First-principles data

monoclinic HfO2 (P21/c), H on O's site, threefold O site, charge -1, H relaxed off the site, no free-carrier scattering, 1e20 defects/cm³ / HSE06 (partly with r2SCAN force constants) + T-matrix and Boltzmann transport (remark: the same calculation in r2SCAN missed its lab check on dopants that give free carriers; the change in the bonds probably reaches beyond the atoms calculated; the host's anharmonic force constants fit less well than usual; rough, as an atom is too loosely held to be harmonic) / ⟨τph-def⁻¹⟩ at 1.5 THz (mass difference only) 0.0078 ns⁻¹ / ⟨τph-def⁻¹⟩ at 2 THz (mass difference only) 0.022 ns⁻¹ / ⟨τph-def⁻¹⟩ at 3 THz (mass difference only) 0.097 ns⁻¹ / ⟨τph-def⁻¹⟩ at 4 THz (mass difference only) 0.49 ns⁻¹ / ⟨τph-def⁻¹⟩ at 6 THz (mass difference only) 6.7 ns⁻¹ / ⟨τph-def⁻¹⟩ at 8 THz (mass difference only) 24 ns⁻¹